{"compound": "rock-salt TiN", "space_group": "Fm-3m", "system": "+0.5% uniaxial strain along [001]", "method": "PET-OMat-S (machine-learned potential)", "E(ε) − E(0) [meV/atom]": 0.320, "uniaxial tensile stress (negative in compression) [GPa]": 2.166}
{"compound": "K2PdCl6", "space_group": "Fm-3m, no. 225", "method": "HSE06@PBE", "calculated smallest direct gap [eV]": 2.418}
{"compound": "RuIrNiAl", "space_group": "R3m, no. 160", "method": "optB88-vdW", "E_f [eV atom⁻¹]": -0.1}
{"compound": "TlBr", "system": "2D slab", "method": "SCAN", "calculated smallest direct gap [eV]": 3.389}